bare (100) face of W, one impact of a neutral 15 eV He atom, incident along the normal, on a line that passes 0.93 Å from W at the top and 1.44 Å from W 1.5 Å below the top, slab at 0 K, depths below the host's highest atom, negative above it
functional: r²SCAN molecular dynamics
remark: one trajectory, not a mean
kinetic energy of the substrate at t = 0.5 fs: 0.00 eV
kinetic energy of the substrate at t = 2.9 fs: 0.00 eV
kinetic energy of the substrate at t = 5.3 fs: 0.00 eV
kinetic energy of the substrate at t = 7.8 fs: 0.00 eV
kinetic energy of the substrate at t = 10.5 fs: 0.04 eV
kinetic energy of the substrate at t = 13.6 fs: 0.31 eV

bare (111) face of Pt, one impact of a neutral 14.3 eV Xe atom, incident at 45° from the normal, on a line that passes 1.72 Å from Pt at the top and 1.99 Å from Pt at the top, slab at 0 K, depths below the host's highest atom, negative above it
functional: r²SCAN molecular dynamics
remark: one trajectory, not a mean
kinetic energy of the substrate at t = 80.5 fs: 0.69 eV
kinetic energy of the substrate at t = 90.9 fs: 1.75 eV
kinetic energy of the substrate at t = 127.8 fs: 2.72 eV
kinetic energy of the substrate at t = 164.5 fs: 2.33 eV
kinetic energy of the substrate at t = 218 fs: 1.86 eV
kinetic energy of the substrate at t = 253.7 fs: 1.78 eV